Simulation summary

Compound  System  Method  Remark  Result
a free-standing (001) film of 4 cation layers cut from monoclinic (P21/c) ZrO2  with 2 H2O taken up on each face per 27 Å² cell  one-shot HSE06 on r2SCAN+rVV10 orbitals and geometries  the same calculation in r2SCAN+rVV10 missed its lab check  surface energy per unit area (mean of both faces, relative to the crystal and free H2O at 0 K) 0.03 J m-2; adsorption energy per H2O relative to the bare film (negative if favorable) -1.193 eV
a free-standing (-111) film of 5 cation layers cut from monoclinic (P21/c) Hf0.5Zr0.5O2  Hf and Zr in alternate planes, with 1 H2O taken up on each face per 44 Å² cell  PBEsol on r2SCAN+rVV10 geometries  the same calculation in r2SCAN+rVV10 missed its lab check  surface energy per unit area (mean of both faces, relative to the crystal and free H2O at 0 K) 0.61 J m-2; adsorption energy per H2O relative to the bare film (negative if favorable) -1.421 eV
free-standing (001) slab of nonpolar orthorhombic (Pbcn) HfO2 with 6 cation layers  indexed on a 4.9 × 5.7 × 5.2 Å cell, bare  one-shot HSE06 on r2SCAN+rVV10 orbitals and geometries  not checked against measurements  surface energy per unit area (mean of both faces) 1.65 J m-2; relative energy ΔE referenced to monoclinic P21/c bulk 545.7 meV per cation; energy of the parent bulk crystal relative to the bulk monoclinic (P21/c) phase 65.4 meV per cation